DFT results

Crystal & Case & Theory & Result \\
\hline
wurtzite Zn0.67Mg0.33O with Sr on 16.7% of the cation sites & stress-free, one quasi-random Zn24Mg16Sr8O48 cell & r²SCAN+rVV10 & average Bader charge of Zn 1.25 e; average Bader charge of Mg 1.73 e; average Bader charge of Sr 1.53 e; average Bader charge of O -1.46 e \\
zinc blende ZnS with Ca on 8.33% of the cation sites & stress-free, one quasi-random Zn44Ca4S48 cell & r²SCAN+rVV10 & average Bader charge of Zn 0.96 e; average Bader charge of Ca 1.50 e; average Bader charge of S -1.01 e \\
sodium and indium co-doped ZnO, rocksalt phase, at 16.7% and 16.7% of the cation sites, respectively & stress-free, Zn$_{32}$Na$_{8}$In$_{8}$O$_{48}$ SQS supercell, one configuration & r²SCAN+rVV10 & average Bader charge of Zn 1.32 e; average Bader charge of In 1.90 e; average Bader charge of Na 0.85 e; average Bader charge of O -1.34 e \\
zincblende Zn$_{0.67}$Mg$_{0.33}$O with 8.33% In and 4.17% charge-compensating vacancies on the cation sublattice & stress-free, Zn$_{26}$Mg$_{16}$In$_{4}$O$_{48}$ SQS supercell, one configuration & r²SCAN+rVV10 & average Bader charge of Zn 1.27 e; average Bader charge of Mg 1.73 e; average Bader charge of In 1.81 e; average Bader charge of O -1.41 e \\
aluminum-doped wurtzite ZnO (4.17% of the cation sites) with 2.08% compensating cation vacancies & stress-free, Zn$_{45}$Al$_{2}$O$_{48}$ SQS supercell, one configuration & r²SCAN+rVV10 & average Bader charge of Zn 1.29 e; average Bader charge of Al 2.56 e; average Bader charge of O -1.32 e \\